Calculations on CuAgMnSnSe4 (space group I-4) with PBEsol+DMFT yield a calculated E_gap of 0.39 eV.